{"compound": "BaSiCS", "system": "freestanding sheet", "method": "DFT-PBEsol", "remark": "doubtful", "EA [eV]": 4.95}
{"compound": "ZnGeBr6", "system": "freestanding sheet", "method": "DFT-PBE", "EA [eV]": 5.54}